Calculated properties

With r2SCAN meta-GGA, we obtain for a Ga atom (bonded to 4 O; 3.12 Å from the defect) at an O vacancy holding one H (charge +1; as H on metal; the missing O was bonded to 3 Ga; nearest metals Ga at 1.8 Å, Ga at 2.3 Å, Ga at 3.1 Å, Zn at 3.1 Å and Ga at 3.5 Å) in amorphous Ga-Zn oxide (Ga:Zn = 5:1) (remark: such values missed their lab check; a learned potential made the glass) a C_Q(⁷¹Ga) of 35.3 MHz and an electric field gradient asymmetry parameter of 0.22.
With LAK on r2SCAN geometries, we obtain for a Ga atom (bonded to 4 O; to 5 O without the defect; 2.26 Å from the defect) at an O vacancy holding two H (charge +2; as one H on metal and a hydroxyl; the missing O was bonded to 3 Ga; nearest metals Ga at 1.9 Å, Ga at 2.2 Å, Ga at 2.3 Å, In at 3.5 Å and Ga at 3.7 Å) in amorphous In-Ga-O with In:Ga = 1:5 (remark: such values missed their lab check; a learned potential made the glass; the sign means little, as η is near 1) a C_Q(⁷¹Ga) of 18.7 MHz.
Calculations on a Ga atom (bonded to 5 O; to 4 O without the defect; 2.40 Å from the defect) at interstitial H (charge -1; as a hydroxyl; nearest metals Ga at 2.4 Å, Ga at 2.4 Å, Ga at 2.5 Å, In at 2.6 Å and Ga at 3.1 Å) in amorphous In-Ga-O with In:Ga = 1:2 with LAK on r2SCAN geometries (remark: such values missed their lab check; a learned potential made the glass; metals trap two of the electrons, and in HSE06 such forms are almost never as stable as charge +1; includes a lasting rearrangement of the glass) yield a C_Q(⁷¹Ga) of -23.1 MHz.